Calculated properties

Crystal & Symmetry & Theory & Remark & Hole effective mass m$_h$* harmonically averaged over directions [m_e] \\
\hline
SnCs$_2$Cl$_5$Br & I4mm & PBEsol+D3 & doubtful & 1.240 \\
potassium thallium lead iodide (KTlPbI$_4$) & Cm & BLYP & doubtful & 0.899 \\